Y12Co6Zn (Im-3)
functional: r2SCAN meta-GGA
electron population outside the atomic regions per formula unit: 1.39